{"compound": "tetragonal Cu2 Fe4 Ni3 Pt3", "space_group": "I4/mmm", "method": "r²SCAN", "remark": "doubtful: it includes the strain energy of another functional's geometry", "mixing energy relative to Fe2Ni3Cu and Fe2Pt3Cu in the P4/mmm structure [meV per atom]": -17.72}